{"compound": "Br6 Cs2 Hg1 Sn1", "space_group": "R-3", "system": "under biaxial strain of +3.6% in the (0001) plane, other dimensions fixed", "method": "HISS", "calculated smallest direct gap [eV]": 2.065}
{"compound": "Cs2 H6 In1 Na1", "space_group": "Fm-3m", "system": "under 3 GPa pressure", "method": "PBEsol", "calculated smallest direct gap [eV]": 1.869}
{"compound": "GaAlN2", "space_group": "Cm", "system": "+0.75% uniaxial strain along [100]", "method": "HSE06", "calculated smallest direct gap [eV]": 4.241}
{"compound": "Sr2OPo", "space_group": "P4/nmm", "method": "GAM", "calculated smallest direct gap [eV]": 1.621}